Computed values

1. 1H-WSe2 monolayer, free-standing, with one top-side Se point vacancy and one Cs atom: r²SCAN+rVV10 (remark: not checked against measurements) penetration barrier from above, relative to the landing site 10.61 eV, activation energy for passing through the sheet from below, starting from the landing site 10.08 eV
2. Ti adatom on free-standing 1H-WS2 monolayer with a WS_3 vacancy cut from the upper face, one W removed with three of its S neighbours: RPBE on r²SCAN+rVV10 geometries (remark: not checked against measurements; leaving the opening costs more) activation energy for passing through the sheet from below, starting from the landing site 0.04 eV, penetration barrier through the sheet from the most stable site 0.05 eV
3. one Ru atom on free-standing graphene with a trivacancy: HSE06+rVV10 on r²SCAN+rVV10 geometries (remark: not checked against measurements; leaving the opening costs more) ΔE‡ for passage through the sheet, relative to the landing site 0.08 eV
4. Fe single atom on a free-standing 1H-MoTe2 monolayer with a single O-for-Te substitution in the top Te layer: rev-vdW-DF2 on r²SCAN+rVV10 geometries (remark: not checked against measurements; a trap on the path costs more to leave; from below, a trap on the path costs more to leave; assumes that the spin changes freely) penetration barrier from above, relative to the landing site 0.18 eV